Simulation summary

* monoclinic HfTiTe$_{4}$ in P2/m, #10: rVV10 incompressibility 32 GPa
* tetragonal AgCu$_{2}$I$_{4}$ in P-42m, #111: PBEsol incompressibility 24 GPa
* TaRu3Ga2 in P4/mmm: PET-MAD-S 1.6 (machine-learned potential) incompressibility 192 GPa
* rhombohedral NaMg$_{2}$Cd$_{2}$P$_{3}$ in R-3m, #166: MACE-MPA-0 (machine-learned potential) incompressibility 46 GPa
* orthorhombic AgNi$_{5}$ in Pmmm, #47: EAM (force field) incompressibility 130 GPa
* hexagonal MgV$_{4}$AlC$_{2}$ in P-6m2, #187: MACE-MPA-0 (machine-learned potential) incompressibility 153 GPa
* monoclinic Pb$_{2}$SnI$_{6}$ in C2/m, #12: LDA incompressibility 19 GPa
* orthorhombic Ti$_{2}$W$_{2}$CN$_{3}$ in Pmm2, #25: PBEsol incompressibility 326 GPa
* tetragonal Mg$_{5}$SeTe$_{4}$ in I-4m2, #119: MACE-MPA-0 (machine-learned potential) incompressibility 39 GPa
* orthorhombic BeZnTe$_{2}$ in Pmn2$_{1}$, #31: PBEsol incompressibility 55 GPa
* Ag2HgSnTe4 in I-42m: PBEsol incompressibility 45 GPa
* rhombohedral In$_{6}$GaAlAs$_{8}$ in R3m, #160: PBEsol incompressibility 58 GPa
* cubic HfPdGe in F-43m, #216: PBEsol incompressibility 150 GPa
* tetragonal Ti$_{4}$PtZn in P4/mmm, #123: PET-OMat-S (machine-learned potential) incompressibility 126 GPa
* monoclinic CaGa$_{2}$SiPN$_{3}$ in Cm, #8: PBEsol incompressibility 130 GPa
* BaSrAg4Ge2Si2 in Amm2: PET-OMAD-S (machine-learned potential) incompressibility 70 GPa